DFT results

| Formula | Space group | Theory | Remark | Result |
|---|---|---|---|---|
| cubic Ti6SiAs | Pm-3, cubic | HSEsol | - | atomic volume 15 Å3/atom |
| HfVTa4Nb4 | P-1 | DFT-LDA | doubtful: it includes the strain energy of another functional's geometry | heat of formation 0.1 eV per atom |